Computed values

HfNbPtS6 (space group P3m1) was studied in r2SCAN+rVV10, where its density of states within about 0.2 eV of the Fermi energy equals 0.261 states/eV per atom.

Hf2RuGe (space group P2_1/m) was studied in HISS, where its calculated E_gap equals 0.00 eV.